First-principles data

Calculations on InCl₃ on a Si(100)-(2×1) slab whose dimer atoms each carry one H (molecular adsorbate, areal density 0.85 nm⁻²) with RPBE-D3//r2SCAN+rVV10 (remark: not checked against measurements; counts from the monomer, though the vapour can be largely dimers; at best metastable, as a reacted form is lower in r2SCAN+rVV10) yield an adsorption energy, negative when adsorption is favourable of -0.58 eV. Calculations on the band of the symmetric Al-O stretch of OH bonded to two Al (mixed with the skeletal bend at Al bonded to five O; one mode per cell) on amorphous Al₂O₃ surface model (OH coverage = 7.2 nm⁻²) (in-plane cell area of 1.1 nm²) with PBEsol (remark: not checked against measurements; one small patch, and a learned potential made the glass; less sure, as it couples to atoms that were held; rough, from few k-points) yield an infrared intensity per cell, sum of the two in-plane polarizations of 39 km/mol. Calculations on a carbon-on-lanthanum substitution (C_La) in hexagonal lanthanum oxide with r2SCAN yield a QTAIM charge of the C atom with the defect in the +1 charge state of 2.29 e and a QTAIM charge of the C atom with the defect in the -1 charge state of 1.09 e. Calculations on the gas-phase dissociative electron attachment e⁻ + SiH2(iBu) → SiH(iBu) + H⁻ with r2SCAN-D4//ωB97X-D3(BJ) (remark: not checked against measurements) yield a 0 K thermochemical threshold energy of 2.44 eV. Calculations on cleavage along the (111) plane of cubic ZnS (zinc sulfide) in F4̄3m (fracture surfaces ending in Zn and S layers respectively, originally 2.34 Å apart) with PBEsol on rescaled r2SCAN geometries (remark: not checked against measurements; may be of another magnetic state) yield a rigid-block cohesive strength estimated at the separation of maximum traction in r2SCAN of 16.8 GPa. With RPBE ΔSCF on r2SCAN+rVV10 geometries, we obtain for a surface Al atom (bonded to 6 Ni and 3 Al, and to Cl and P of the adsorbate; level with the adsorbate-free surface's top heavy atom) beside reacted PCl3 (split into P (on Al and Ni) and 3 × Cl (on Al and Ni)) on bare NiAl(110) (coverage 1.08 per nm²) (remark: its lab check passed, but had no case like this; its calibration, in a metal, may not carry over; other products may be lower) an Al 2p3/2 core-level binding energy relative to EF (calibrated against one experimental peak) of 73.16 eV. With ωB97M-V without VV10//ωB97X-D3(BJ), we obtain for gaseous FeOCl (name: chlorooxoiron) (remark: a ground state's spin is unsure) a permanent dipole moment of 0.46 D. With r2SCAN ΔSCF on HSE06 geometries, we obtain for a Ga atom (bonded to 1 H at 1.60 Å and 3 N at 1.95 to 1.96 Å; 2.3 Å from the defect's centre; 0.7 Å into the GaN from the interface at the Ga face (0001) of GaN) at an N vacancy (charge -1; 1.5 Å into the amorphous Si3N4 from the interface at the Ga face (0001) of GaN) in a stack of Si₃N₄ on the polar planes of GaN (remark: atoms' shifts narrowly missed their lab check; one small model of the interface; a bond of the stack has broken) an EB(Ga 2p, with defect) − EB(Ga 2p, same atom without defect) of -0.93 eV. With HSE06, we obtain for Si on O's site in alpha-TeO2 in P41212 (remark: this charge state isn't settled) a shortest Si–O separation, defect charge -1 of 1.61 Å and a displacement of Si from the lattice site in charge state -1 of 1.90 Å. Calculations on TiF4 adsorbed on bare Ir(111) (coverage 0.98 per nm², intact) with r2SCAN+rVV10 (remark: this method missed its lab check) yield an adsorption energy, negative when adsorption is favourable of -0.59 eV. Calculations on an H atom (neighbours Zn at 1.61 Å (which has 3 O), In at 2.06 Å (4 O); nearest O at 2.35 and 2.45 Å) at interstitial H (charge -1; as H on metal; nearest metals Zn at 1.6 Å, In at 2.1 Å, Ga at 2.4 Å, Ga at 3.1 Å and Ga at 3.2 Å) in amorphous In-Ga-Zn-O (In:Ga:Zn = 1:3:2) with r2SCAN (remark: such values missed their lab check, which had only other elements; a learned potential made the glass; usually not the lowest form at this charge; includes a lasting rearrangement of the glass) yield a ²H NMR quadrupolar coupling parameter C_Q of 0.058 MHz and a quadrupolar asymmetry parameter ηQ of 0.52. Calculations on the water-solvated [CuF(H₂O)₃] complex (tetrahedrally coordinated, S = 0 state) with B3LYP-D4/C-PCM with 12 explicit outer waters yield a mean Cu–F bond distance of 2.228 Å, an average copper–water bond length of 2.125 Å, a no. of H-bonds donated to outer H₂O of 6 and a total number of HBs accepted from the outer solvating waters of 5.